DFT results

harmonic transition-state theory on RPBE//rev-vdW-DF2 run on the reaction Ti(N(CH3)2)2Cl2* → Ti(N(CH3)2)2Cl* + Cl* on Al-terminated Al3Ti(110) precovered with 2.9 CH3CH(CH2)CH3 per nm², 1.4 nm² cell (remark: the barrier may be too high, as the path starts above the reactants' lowest state; the layer rearranges into a higher form than its reference, and a lower one may exist; the search may have missed a lower arrangement of the layer; may be too fast, as any rise to the separated fragments isn't counted) finished: base-10 logarithm of the reaction probability per incident gas molecule at 300 °C, if not blocked by the layer = -32.9
r2SCAN run on Pt [Fm3̄m], Br bound to a monovacancy, bromine with 12 Pt in its first coordination shell (remark: run without spin, though r2SCAN would give the crystal moments) finished: lowest of the three local vibrational mode energies of Br (host atoms fixed) = 13 meV, ħω_2 of Br in the frozen host (ω1 ≤ ω2 ≤ ω3) = 13 meV, vibrational quantum hν of Br in a rigid host (stiffest of three modes) = 17 meV
HSE06 ΔSCF on r²SCAN geometries run on amorphous In-Ga-Zn-O (In:Ga:Zn = 5:1:6), In atom (with a share of the trapped electrons; neighbours O at 2.11, 2.12 and 2.20 Å; nearest metal Zn at 3.06 Å; 1.71 Å from the defect) at an O vacancy with one H 2.7 Å away (charge -1; as H on metal; the missing O was bonded to 2 In and 2 Zn; the metals nearest to the vacant site are In at 1.7 Å, Zn at 1.9 Å, In at 2.0 Å, Zn at 2.7 Å and Ga at 3.6 Å) (remark: not checked against measurements; a learned potential made the glass; it may ionize in a larger cell; metals trap two of the electrons, and in HSE06 such forms are almost never as stable as charge +1; without the cell's charged background, about 0.2 eV higher per unit of positive charge) finished: In 3d XPS binding energy shift vs. the mean over In atoms in the defect-free film = -0.79 eV
r²SCAN+rVV10 on r²SCAN geometries run on titanium interstitial in amorphous LaAlO₃, charge state +1, EF at midgap, averaged over the lowest-energy site of each cell (remark: not checked against measurements; a learned potential made the glass; charge or spin leaves the guest in some cells) finished: insertion energy relative to bulk Ti = -0.60 eV, solution energy relative to an isolated Ti atom = -5.47 eV
PBE0-D3(BJ)/SMD//B3LYP-D4 run on aqueous oxidation of the Si-P bond of SiH2(OH)-PH2 (a cluster model of phosphorus-doped silicon) by H2SO5, stepwise oxidation by 1 molar preassociated etchant with 3 added explicit waters (remark: this method missed its lab check; the change with temperature is unreliable; B3LYP-D4 and ωB97M-V disagree, so the saddle may be misplaced) finished: decadic logarithm of the Eyring–Polanyi rate per bond in s⁻¹ at 80 °C with the pre-formed etchant complex at 1 mol dm⁻³ = 1.8, decadic logarithm of the Eyring–Polanyi rate per bond in s⁻¹ at 130 °C with the pre-formed etchant complex at 1 mol dm⁻³ = 2.1
HSE06 on r²SCAN geometries run on amorphous In-Ga-Zn-O (In:Ga:Zn = 1:1:4), O atom (bonded to 1 Ga and 2 Zn at 1.81 to 1.93 Å), defect-free quenched configuration #6 (remark: such values missed their lab check; a learned potential made the glass) finished: ¹⁷O NMR quadrupolar coupling parameter C_Q = 5.50 MHz
r²SCAN+rVV10 on rev-vdW-DF2 geometries run on bare ZnO(101̄0) in the wurtzite structure, ordered monolayer of the phosphonic acid C11H25O4P (R-PO(OH)2 → RPO3H* + H*, R = 11-hydroxyundecyl, H* on a surface anion), 1-molecule cell, 2.98 molecules/nm² (remark: not checked against measurements) finished: average reaction energy per adsorbate (uncoated surface and gas as reference, negative = favourable) = -4.29 eV
TASK run on interstitial O near the interface of ZrO2/SiO2 on Si(001), 1.5 Å into the amorphous SiO2 from interface 3, the second interface of SiO2 with ZrO2, bonded to 1 O + 1 Si at charge 0, bonded to 2 Si at charge -2 (remark: one site in one model; not converged with the cell's size; the same calculation in HSE06 missed its lab check) finished: spacing of the (q/q−1) and (q+1/q) charge transition levels, U_eff = ε(q/q−1) − ε(q+1/q), at q = -1 = -0.24 eV
LAK on r²SCAN geometries run on a-Ga-Zn-O (cation ratio Ga:Zn = 1:1), Ga atom (bonded to 4 O; 3.84 Å from the defect) at an O vacancy (charge +2; the missing O was bonded to 1 Ga and 3 Zn; nearest metals Ga at 2.1 Å, Zn at 2.2 Å, Zn at 2.3 Å, Zn at 2.4 Å and Zn at 3.7 Å) (remark: such values missed their lab check; a learned potential made the glass) finished: ⁷¹Ga QCC (C_Q) = 20.4 MHz
r2SCAN run on amorphous Ga₂O₃, Ga atom (bonded to 4 O; 2.54 Å from the defect) at interstitial H (charge -1; as a hydroxyl; nearest metals Ga at 2.4 Å, Ga at 2.4 Å, Ga at 2.5 Å, Ga at 3.0 Å and Ga at 3.2 Å) (remark: not checked against measurements; a learned potential made the glass; metals trap two of the electrons; without the cell's charged background, about 0.2 eV higher per unit of positive charge; with the core hole its sign may differ) finished: initial-state Ga 1s binding energy relative to the average for gallium in the defect-free film = 0.38 eV, change in the atom's initial-state Ga 1s binding energy on introducing the defect = 0.33 eV
r²SCAN+rVV10 run on otherwise uncovered (110) surface of GaP, reaction C2H5* → H* + C2H4(g) (β-hydride elimination; the group's β H atom goes to a surface P atom that is bonded to its site) at two bonded surface atoms (Ga-C2H5 and bare P), surface cell area 1.25 nm² finished: H-P bond length of the newly formed bond in the product = 1.42 angstrom
TASK run on an O vacancy near the interface of amorphous SiO2 on β-Ga2O3(-201), 3.1 Å into the amorphous SiO2 from interface 2, at a site bonded to 2 Si (remark: one site in one model; a metastable level in HSE06; not converged with the cell's size; the same calculation in HSE06 missed its lab check) finished: E(+1/0) − EV(β-Ga₂O₃) = 1.88 eV
r2SCAN run on an O vacancy near the interface of Al2O3 on Ga-terminated GaAs(001), 5.9 Å into the amorphous Al2O3 from interface 2, the lower cation-terminated (001) face of GaAs against Al2O3, at a site bonded to 3 Al (remark: one site in one model; shallow levels aren't counted; includes a wider rearrangement of the stack; a lower structure may be missing) finished: stable charge state for EF from EV to EC in GaAs = 2 e
HSE06 on r²SCAN geometries run on extra Ag atom in ordinary-density amorphous SiO₂ built by bond switching, charge state +1, EF at midgap, averaged over the lowest-energy site of each cell (remark: not checked against measurements; the glass is a bond-switching model) finished: solution energy relative to an isolated Ag atom = -1.06 eV
r²SCAN+rVV10 run on hydroxylated α-cristobalite SiO₂(101) (single silanols, 4.9 OH/nm²), band of the bend of OH bonded to Si (the highest in wavenumber of 3 such; one mode per cell) at the reacting site after the step O-H* + RuCpEt(CO)2 → O-Ru(C5H5)(CO)2* + C2H6, 1.6 nm² supercell (remark: such values missed their lab check in r2SCAN+rVV10; the product may have lower forms) finished: harmonic wavenumber = 1091 cm⁻¹, harmonic frequency ω of the deuterated analog (D for H) = 818 cm⁻¹
HISS run on silicon vacancy near the interface between SiO₂ and Si₀.₇₅Ge₀.₂₅(110) strained to the Si lattice, distance 6.7 Å into Si₀.₇₅Ge₀.₂₅ from interface 1, 2 Ge + 2 Si coordinated site, EF at VBM of Si₀.₇₅Ge₀.₂₅, elemental Si reference (remark: one site in one model; not checked against measurements) finished: formation energy of the defect with charge q = +1 = 4.10 eV, formation energy of the defect with charge q = 0 = 4.09 eV, formation energy of the defect with charge q = -1 = 4.82 eV, formation energy of the defect with charge q = -2 = 5.96 eV, formation energy of the defect with charge q = -3 = 7.55 eV
r²SCAN with a full core hole run on a-In-Zn-O (cation ratio In:Zn = 1:2), O atom (neighbours Zn at 1.92 Å (which has 3 O), Zn at 1.93 Å (4 O), Zn at 1.97 Å (4 O), Zn at 2.13 Å (5 O); 3.31 Å from the defect) at an O vacancy (charge +2; the missing O was bonded to 1 In and 3 Zn; nearest metals Zn at 2.3 Å, In at 2.4 Å, Zn at 2.8 Å, Zn at 2.9 Å and Zn at 3.0 Å), broadening of 1 eV, energy axis shifted so the ZnO peak matches experiment (remark: such values missed their lab check; a learned potential made the glass) finished: O K-edge absorption onset at a cross section of 0.25 Mb = 531.83 eV, normalized first moment of the O K-edge XAS spectrum over 528–548 eV = 538.54 eV, photon energy of the 1st of 3 absorption maxima at the oxygen K edge = 535.5 eV, energy of the 2nd of 3 maxima in the oxygen K-edge X-ray absorption spectrum = 538.8 eV, O K-edge absorption peak energy (3rd of 3 peaks) = 544.6 eV
r2SCAN run on amorphous In-Ga-Zn-O (In:Ga:Zn = 2:3:1), O atom (bonded to 1 In, 1 Ga and 2 Zn; 2.98 Å from the defect) at an O vacancy holding two H (charge 0; as two H on metals; the missing O was bonded to 1 In, 2 Ga and 1 Zn; nearest metals Ga at 2.0 Å, Ga at 2.2 Å, In at 2.3 Å, Zn at 2.8 Å and Ga at 3.4 Å) (remark: not checked against measurements; a learned potential made the glass; with the core hole its sign may differ) finished: initial-state O 1s binding energy relative to the average for oxygen in the defect-free film = 0.04 eV, change in the atom's initial-state O 1s binding energy on introducing the defect = 0.17 eV
PBEsol run on t-phase HfO₂ (P42/nmc) doped with 12.5% Gd (cation-site basis) and 6.25% F (anion-site basis), zero pressure, one Hf₂₈Gd₄O₆₀F₄ SQS (remark: not checked against measurements; the tetragonal cell is distorted, and is tetragonal only on average) finished: average high-frequency dielectric constant ε∞ = 4.94
r²SCAN with HSE06 band edges run on wurtzite BeO [P6₃mc], Taᵢ center, optimal growth conditions for doping, Ta at 0 eV on a chemical-potential scale where the pure element is 0 (remark: a lower state may be missing; the guest may have taken a host atom's site; not checked against measurements) finished: formation energy (charge +1, Fermi level at VBM) = 8.80 eV
rev-vdW-DF2 with HSE06 band edges run on MgAl2O4 spinel [Fd-3m], Sn on Mg's site, with the pure elements as reservoirs (remark: not checked against measurements) finished: ΔHf (EF = E_VBM + Eg/2) = 5.20 eV, stable charge state q at midgap EF = 2 e
rev-vdW-DF2 run on reaction Ru(Me-amd)2(CO)2* → Ru(CH3NC(CH3)NCH2)(Me-amd)(CO)2* + H* on Al-terminated RuAl(100) precovered with 1.9 Me-amd per nm², 1.61 nm² cell, Me-amd: N,N'-dimethylacetamidinate finished: breaking C-H bond distance at the TS = 1.48 angstrom, imaginary frequency of the transition state (magnitude, rigid slab) = 1357 cm⁻¹, transition-state net Bader charge of the adsorbate = -2.85 e, ZPE correction to the forward barrier = -0.21 eV
r2SCAN run on amorphous In-Ga-Zn-O (In:Ga:Zn = 1:4:1), Ga atom (bonded to 4 O; 3.13 Å from the defect) at an O vacancy holding two H (charge 0; as two H on metals; the missing O was bonded to 3 Ga and 1 Zn; nearest metals Ga at 1.7 Å, Ga at 2.0 Å, Ga at 2.4 Å, Zn at 2.7 Å and Ga at 3.5 Å) (remark: such values missed their lab check; a learned potential made the glass) finished: ⁷¹Ga QCC (C_Q) = 8.9 MHz, EFG tensor asymmetry = 0.39
PBEsol run on Cl substituted for Si at the coincidence interface of tetragonal MoSi₂(110) and the O-terminated α-quartz SiO₂(0001) surface, A = 1.59 nm² per solute, coincidence lattice of 9:7 surface meshes, azimuthal rotation 19°, SiO₂ strained by 4.4% and 4% (remark: the same calculation in r2SCAN missed its lab check; an idealized interface, with no sites tried inside the SiO2; the partner has distorted; the fracture surfaces are metastable; the conductor would break within itself first; the bare oxygen-rich face may have a lower form) finished: Rice-Wang change in cleavage work per impurity atom (negative when embrittling), impurity left on the MoSi₂ side of the cleaved interface = -2.25 eV